First-principles data

crystal & functional & remark & n(1550 nm) \\
\hline
amorphous Ge50Si10Se40 & r2SCAN with HSE06's shift & a learned potential made the glass & 3.889 \\
amorphous Ge20Si5Se45Te30 & r2SCAN with HSE06's shift & a learned potential made the glass & 2.991 \\
amorphous Ge35Sn15Te35Se15 & r2SCAN with HSE06's shift & a learned potential made the glass & 4.642 \\
amorphous Ge39Si11S50 & r2SCAN with HSE06's shift & a learned potential made the glass & 2.890 \\